DFT results

When HoH2Br [R-3m, No. 166] is calculated with r²SCAN+rVV10, the electron density-of-states effective mass is 2.7 m_0, the CB effective density of states at 300 K is 1.1e+20 cm⁻³, the energy difference between the first and second conduction bands is 0.43 eV, the hole mass is 0.28 m_0, the effective hole mass for density of states calculations is 0.65 m_0 and the valence band effective density of states N_v at 300 K is 1.3e+19 cm⁻³.

When Ag2ErHoSe4 [Cmm2, No. 35] is calculated with r2SCAN, the electron density-of-states effective mass is 0.45 m_0, the CB effective density of states at 300 K is 7.6e+18 cm⁻³, the energy difference between the first and second conduction bands is 0.21 eV, the hole mass is 0.57 m_0, the effective hole mass for density of states calculations is 0.56 m_0 and the valence band effective density of states N_v at 300 K is 1e+19 cm⁻³.

When MnF3 [P-1, No. 2] is calculated with r²SCAN+U, the electron density-of-states effective mass is 1.3 m_0, the CB effective density of states at 300 K is 3.8e+19 cm⁻³, the energy distance to the next-lowest conduction band with the same spin orientation is 0.01 eV, the energy of the opposite-spin conduction band minimum above the CBM is 2.76 eV, the hole mass is 1.4 m_0 and the effective hole mass for density of states calculations is 1.8 m_0.

When MnLi2SiS4 [I-4, No. 82] is calculated with r2SCAN, the electron density-of-states effective mass is 3.4 m_0, the CB effective density of states at 300 K is 1.6e+20 cm⁻³, the energy distance to the next-lowest conduction band with the same spin orientation is 0.08 eV, the hole mass is 3.9 m_0, the effective hole mass for density of states calculations is 3.0 m_0 and the valence band effective density of states N_v at 300 K is 1.3e+20 cm⁻³.

When CrMgAc2O6 [P21/c, No. 14] is calculated with r²SCAN+U, the electron density-of-states effective mass is 6.2 m_0, the CB effective density of states at 300 K is 3.9e+20 cm⁻³, the energy distance to the next-lowest conduction band with the same spin orientation is 0.00 eV, the energy of the opposite-spin conduction band minimum above the CBM is 1.47 eV, the hole mass is 4.3 m_0 and the effective hole mass for density of states calculations is 7.0 m_0.

We ran r²SCAN+U on TiNaO2 [C2/m, No. 12] and found that its electron density-of-states effective mass is 4.4 m_0, its CB effective density of states at 300 K is 2.3e+20 cm⁻³, its energy distance to the next-lowest conduction band with the same spin orientation is 0.06 eV, its hole mass is 8.1 m_0, its effective hole mass for density of states calculations is 13 m_0 and its valence band effective density of states N_v at 300 K is 1.2e+21 cm⁻³.

We ran r²SCAN+U+rVV10 on CrKCs2Br6 [Fm-3m, No. 225] and found that its electron density-of-states effective mass is 7.4 m_0, its CB effective density of states at 300 K is 5e+20 cm⁻³, its energy distance to the next-lowest conduction band with the same spin orientation is 0.00 eV, its hole mass is 2.2 m_0, its effective hole mass for density of states calculations is 7.7 m_0 and its valence band effective density of states N_v at 300 K is 5.3e+20 cm⁻³.

We ran r2SCAN on K3PuV2O8 [P-3m1] and found that its electron density-of-states effective mass is 1.7 m_0, its CB effective density of states at 300 K is 5.3e+19 cm⁻³, its energy distance to the next-lowest conduction band with the same spin orientation is 0.00 eV, its energy of the opposite-spin conduction band minimum above the CBM is 0.29 eV, its effective hole mass for density of states calculations is 25 m_0 and its valence band effective density of states N_v at 300 K is 3.1e+21 cm⁻³.

When Pb2PdSe2O6Cl2 [P21/c, No. 14] is calculated with r2SCAN, the electron density-of-states effective mass is 1.8 m_0, the CB effective density of states at 300 K is 6e+19 cm⁻³, the energy difference between the first and second conduction bands is 0.10 eV, the hole mass is 1.9 m_0, the effective hole mass for density of states calculations is 1.7 m_0 and the valence band effective density of states N_v at 300 K is 5.7e+19 cm⁻³.

We ran r²SCAN+rVV10 on CsPuS2 [R-3m] and found that its electron density-of-states effective mass is 11 m_0, its CB effective density of states at 300 K is 8.9e+20 cm⁻³, its energy distance to the next-lowest conduction band with the same spin orientation is 0.05 eV, its energy of the opposite-spin conduction band minimum above the CBM is 0.61 eV, its hole mass is 0.72 m_0 and its effective hole mass for density of states calculations is 0.64 m_0.

When InPS4 [C2221, No. 20] is calculated with r²SCAN+rVV10, the electron density-of-states effective mass is 0.73 m_0, the CB effective density of states at 300 K is 1.6e+19 cm⁻³, the energy difference between the first and second conduction bands is 0.01 eV, the hole mass is 1.1 m_0, the effective hole mass for density of states calculations is 1.0 m_0 and the valence band effective density of states N_v at 300 K is 2.6e+19 cm⁻³.

We ran r2SCAN on Ti4Sr3BaO12 [I4mm, No. 107] and found that its electron density-of-states effective mass is 1.2 m_0, its CB effective density of states at 300 K is 3.2e+19 cm⁻³, its energy difference between the first and second conduction bands is 0.14 eV, its hole mass is 1.6 m_0, its effective hole mass for density of states calculations is 2.7 m_0 and its valence band effective density of states N_v at 300 K is 1.1e+20 cm⁻³.